According to ωB97X-D3(BJ), gaseous NEtMe2⁺ (doublet, cation of: ethyldimethylamine) has a minimum C-H bond length of 1.096 Å, a longest bonded C–H distance of 1.106 Å, a C–C bond distance of 1.537 Å, a minimum C-N bond length of 1.444 Å and a longest bonded C–N distance of 1.454 Å.

According to ωB97X-D3(BJ), gaseous tBuCl⁺ (doublet, cation of: tert-butyl chloride) (remark: the ion is at best metastable) has a minimum C-H bond length of 1.096 Å, a longest bonded C–H distance of 1.104 Å, a r_min(C–C bond) of 1.515 Å, a longest C–C bond distance of 1.675 Å and a distance between bonded carbon and chlorine atoms of 1.736 Å.